Task: estimate the r2SCAN meta-GGA result for C_i migration in cubic platinum (Pt) (space group Fm-3m) (highest-energy TS for 3D migration, C neighbors: 4 Pt) (remark: run without spin, though r2SCAN would give the crystal moments).
Answer: shortest carbon-platinum distance 1.87 angstrom, shortest distance from C to any Pt site of the undistorted host lattice 1.59 angstrom and carbon hopping distance 1.71 angstrom

Task: estimate the HSE06 on r2SCAN geometries result for a Zn atom (bonded to 4 O; 2.47 Å from the defect) at interstitial H (charge +1; as a hydroxyl; nearest metals Zn at 2.2 Å, Zn at 2.5 Å, Zn at 2.5 Å, In at 2.7 Å and Zn at 3.1 Å) in amorphous 1:1:2 indium-gallium-zinc oxide (remark: such values missed their lab check; a learned potential made the glass).
Answer: C_Q(⁶⁷Zn) -13.2 MHz

Task: estimate the ωB97M-V//ωB97X-D3(BJ) result for the dissociation of gaseous AsH2(NCO)⁺ into AsH(NCO) and H⁺ (remark: not checked against measurements).
Answer: energy of dissociation at 0 K 6.76 eV

Q: What does ωB97M-V//r2SCAN+rVV10 give for the reaction O-H* + HfCl4 → O-HfCl3* + HCl at a full inhibitor layer of butylphosphonic acid (bound by BuPO3H2 + OH* → PC4H10O3* + H2O; 4.5 per nm²) on hydroxylated monoclinic ZrO2(-111) with 4.5 bridging OH nm⁻² (A = 1.33 nm² per cell) (remark: not checked against measurements; from a constrained structure, not a true saddle; the reference layer relaxed to a lower form)?
A: The TS energy relative to separated reactants is 3.22 eV, the barrier height measured from the adsorbed state is 4.81 eV and the increase in TS energy caused by the inhibitor, relative to the uninhibited surface, each at its best site is 5.63 eV.

Q: What does HSE06 (relaxed in HSE06) give for an interstitial O2 molecule in a-InGaO with In:Ga = 1:5 (void-adjacent site whose q = 0 configuration is triplet O2 with neither O metal-bound) (remark: a learned potential made the glass; not checked against measurements, and a related check on crystals missed; one site in one model)?
A: The effective electron–electron correlation energy U is 0.28 eV.

Task: estimate the r2SCAN meta-GGA result for O diffusion in bulk bcc Mo (remark: this method missed its lab check; the saddle lies below the minimum in this method, so it's no true barrier).
Answer: migration barrier of the interstitial O -0.02 eV

Task: estimate the RPBE-D3//r2SCAN+rVV10 result for AlMe2(OiPr) adsorbed on bare Si0.5Ge0.5(100), with buckled dimers (p(2×2)) (adsorbed as the whole molecule, 0.82 per square nanometre) (remark: the same calculation in r2SCAN+rVV10 missed its lab check; one random arrangement of the alloy; counts from the monomer, though the vapour can be largely dimers; at best metastable, as a reacted form is lower in r2SCAN+rVV10).
Answer: Ead (negative values indicate attraction to the surface) -2.00 eV

Q: What does ωB97M-V//ωB97X-D3(BJ) give for the gas-phase dissociation SiCl4(NHMe2) → SiCl3(NHMe2) + Cl (remark: not checked against measurements)?
A: The bond dissociation energy at 0 K is 4.24 eV.

Q: What does transition-state theory on HSE06-D3(BJ)//r2SCAN+rVV10 give for the reaction O-H* + MoO2Cl2 → O-MoO2Cl* + HCl at a full inhibitor layer of tris(dimethylamino)(methyl)silane (bound by SiMe(NMe2)3 + H* → SiC5H15N2* + C2H7N; 1.8 per nm²), less one molecule per cell, on amorphous Al2O3 with 7.2 OH per nm² (1.11 nm² cell, gas at 10 Pa) (remark: not checked against measurements; one patch of a glass that a learned potential made; other bonds change too; the slab has a lower form; with estimated vibrations)?
A: The log10 of the site-normalized net reaction rate in s⁻¹ at 250 °C, with competing channels neglected is 4.2, the log10 of the site-normalized net reaction rate in s⁻¹ at 400 °C, with competing channels neglected is 4.2 and the log10 of the site-normalized net reaction rate in s⁻¹ at 550 °C, with competing channels neglected is 4.1.

Task: estimate the rev-vdW-DF2 result for cleavage of hydrogen from surface-bound CH3CCH3, with CH3CCH2 and H both staying adsorbed, on tetragonal WSi2(112) terminated by silicon.
Answer: C-H bond length in the transition state (breaking bond) 1.44 angstrom, magnitude of the imaginary vibrational wavenumber at the saddle point, slab kept rigid 1018 cm-1, Bader charge on the adsorbate in the transition state (net) -0.83 e and ZPE correction to the forward barrier -0.17 eV

Q: What does HSE06 hybrid DFT give for interstitial Na in tetragonal BaTiO3 (space group P4mm) (remark: the perfect host is probably unstable at 0 K; a lower state may be missing; this method missed its lab check)?
A: The most positive stable charge state is 1 e and the minimum stable charge state is 0.00 e.

Task: estimate the r2SCAN meta-GGA result for a W substitutional on Ga in monoclinic indium gallium zinc oxide (InGaZnO4) (space group P2/m) (ordered cations, ground-state configuration in each charge state) (remark: the supercell may bias an open shell's anisotropy; not checked against measurements).
Answer: minimum eigenvalue of the elastic dipole tensor P(q = +1), electron chemical potential at the VBM (positive for a defect that expands the host) 6.9 eV, middle of the three eigenvalues of the elastic dipole P, charge state q = +1, Fermi level pinned at the VBM, P > 0 for expansion 7.2 eV and largest elastic dipole eigenvalue at charge +1, Fermi energy at the valence-band maximum (positive if the lattice expands) 13.7 eV

Task: estimate the transition-state theory on RPBE with r2SCAN+rVV10's prefactor result for one adsorbed Cu atom at a B-type step (triangular microfacet) of Cu(111) with an alternating Cu–Ta step edge (remark: the same calculation in r2SCAN+rVV10 missed its lab check on barriers; the adatom is metastable, as it's lower once it enters or rearranges the surface; the added element's arrangement is assumed; only a scale, as the barrier is under 3 kT).
Answer: step-down hop rate per path at 250 °C 2e+11 s⁻¹ and step-down hop rate per path at 400 °C 3.5e+11 s⁻¹

Q: What does PBE0-D3(BJ) give for gaseous SnH3I?
A: The μ is 1.97 D, the HOMO level is -7.55 eV, the theoretical HOMO-LUMO energy gap is 6.14 eV, the ZPE correction to the electronic energy is 54.3 kJ mol⁻¹, the standard entropy S° at 298 K is 296 J/(mol K) and the calculated harmonic wavenumber of the strongest IR absorption band is 678 cm-1.

Q: What does r2SCAN meta-GGA give for a C substitutional on O neighboring a Ti substitutional on Hf in o-hafnium dioxide (space group Pca21) (charge -2, at a 4-fold site of O, C1 symmetry, local vibrational mode: the only one, mainly a stretch of Ti-C) (remark: its lab check passed, but had no case like this)?
A: The harmonic isotope shift ν(¹³C) − ν(¹²C) for substitution of the defect C atom is -28.1 cm-1 and the isotope shift of the harmonic wavenumber (⁴⁶Ti in place of ⁴⁸Ti at a Ti 1.86 Å from the defect's C) is 1.3 cm-1.

Task: estimate the r2SCAN+rVV10 result for a free-standing HfO2 slab (parent phase: tetragonal P42/nmc, orientation: (101), cation layers: 6) (indexed on a 3.6 × 3.6 × 5.2 Å cell, bare, doped with 1 Ta for Hf and 1 N for O per 45 Å² cell, dopants in the middle layers) (remark: not checked against measurements; the doped film is only metastable).
Answer: minimum separation d_min between tantalum and nitrogen atoms 1.89 angstrom and mean per-bond change in bond vector at large distances from the dopants 0.04 angstrom